First-principles data

At the AM05 level, trigonal Rb2PtGe2 (P-3m1) shows a formation energy per atom of 0.0 eV per atom.